rutile TiO2 ((110) film clamped to the lattice of MoO2, space group Imma, the ideal rutile cell's axes a ≤ b) was studied in PBEsol (remark: not checked against measurements), where its lattice constant a equals 4.746 Å, its lattice constant b equals 4.746 Å, its lattice constant c equals 2.773 Å, its volume per formula unit equals 31.21 Å³ and its largest deviation of a cell angle from 90° equals 2.4 degrees.

Within LDA, (Y, Mo) co-doped rutile TiO2 with 2 Y and 1 Mo on Ti sites in 8 formula units (zero-stress geometry, most favorable configuration found, SG Imm2, directions from the ideal rutile cell, a ≤ b) (remark: not checked against measurements; the cell is polar, so this may be a frozen ferroelectric's response; undoped rutile TiO2 comes out much too soft; includes local shifts around the defects) is found to have an ionic polarization from formal charges of 14.5 μC/cm².

Ca6Ag16N (Im-3m) (r2SCAN structure) was studied in r2SCAN + SOC + Boltzmann transport with a constant mean free path (remark: the same calculation in r2SCAN missed its lab check; the mean Hall coefficient's sign depends on the scattering that is assumed), where its ordinary weak-field Hall coefficient at 295 K (negative if electron-like) equals 11.9 ×10⁻¹⁰ m³/C.

Within r2SCAN on HSE06 geometries, Va_O-C_N in sinoite (N2OSi2) (charge +2, spin 1/2, about C1 symmetry, nucleus: O with 2 Si at 1.62 Å, 2.81 Å from the atom with the most spin) is found to have a quadrupole coupling eQVzz/h of ¹⁷O of -4.89 MHz and a net spin on the atom (in its Voronoi cell) of 0.023 electrons.

the gas-phase reaction InCl2(NHtBu) → InCl2(NH2) + Me2C=CH2 was studied in ωB97M-V//PBE0-D3(BJ) (remark: not checked against measurements), where its reaction enthalpy at 298 K equals 65.4 kJ/mol, its Gibbs energy of reaction at 298 K and 1 bar equals 11 kJ/mol, its Gibbs energy of reaction at 500 K and 1 bar equals -29 kJ/mol and its Gibbs energy of reaction at 700 K and 1 bar equals -68 kJ/mol.

One CO2 molecule in amorphous silicon nitride with 20 at.% incorporated H (SiN:H, simulated as Si44N62H26) (static geometry at the minimum-energy site of one simulation cell, centre 2.61 Å from the closest atom of the guest-free glass, closest contact O···H = 2.14 Å) was studied in r2SCAN+rVV10 (remark: the glass is a bond-switching model; for the intact gas, which may also react with the glass), where its harmonic wavenumber of the guest with the glass held still (7th highest mode) equals 60 cm-1, its harmonic wavenumber of the guest with the glass held still (8th highest mode) equals 60 cm-1 and its harmonic wavenumber of the guest with the glass held still (9th highest mode) equals 50 cm-1.

Within ωB97M-V/C-PCM//B3LYP-D4, H3PO4-promoted hydrolytic cleavage of the Si–N bond of Si(OSiH3)2(NH2)-NHSiH3 (a cluster representing silicon oxynitride) in water (with 3 extra explicit water molecules and 1 M etchant, via an associative route) (remark: this method missed its lab check; probably overstates the barrier, as another protonated group would leave first; ωB97M-V's Si-N barriers are far below those from measured etch rates) is found to have a Gibbs energy barrier at 25 °C (largest rise from the reactants or any minimum reached first) of 52.7 kJ/mol and a log10 of the Eyring rate per bond in s⁻¹ (25 °C, 1 mol/L of etchant) of 3.6.

Within RPBE, interstitial N at the Σ9 (221)[1-10] symmetric tilt grain boundary in CsCl-type NiAl (one solute atom per 0.74 nm²) (remark: not checked against measurements; the cut leaves faces that lie above the crystal's plain ones) is found to have a Rice-Wang change in the work of separation per solute atom (negative if embrittling) (solute left where the cleavage finds it) of -0.18 eV.

N2O adsorbed on Mo(110), with half a layer of O in threefold hollows (2×1) (coverage 0.89 per nm², intact) was studied in vdW-DF2 (remark: not checked against measurements; at best metastable, as a reacted form is lower in r2SCAN+rVV10), where its adsorption energy (negative if bound) equals -0.28 eV.

Within LAK, orthorhombic B4V3 (Immm) (crystal structure from r²SCAN, cell edges a, b, c in order of increasing length) is found to have a ballistic conductance per area (across the (111) plane) of 0.800 ×10¹⁵ S/m².

An O atom (bonded to 3 In; 1.88 Å from the defect) at interstitial H (charge +1; as a hydroxyl; nearest metals Ga at 2.4 Å, In at 2.5 Å, Ga at 2.5 Å, In at 2.6 Å and In at 3.3 Å) in amorphous In-Ga oxide (In:Ga = 3:1) was studied in LAK on r2SCAN geometries (remark: such values missed their lab check; a learned potential made the glass), where its quadrupole coupling C_Q of ¹⁷O equals 3.58 MHz.

Within HSE06 ΔSCF on r2SCAN+rVV10 geometries, a surface Al atom (bonded to 3 O, and to F of the adsorbate; 0.2 Å above the adsorbate-free surface's top heavy atom) beside intact adsorbed CHF3 on clean α-Al2O3(0001) surface (at a coverage of 0.73/nm²) (remark: its lab check passed, but had no case like this; its calibration, in a metal, may not carry over) is found to have a core-level Al 2p3/2 binding energy (from the vacuum level of the adsorbate-free surface, calibrated to one measured line) of 79.00 eV.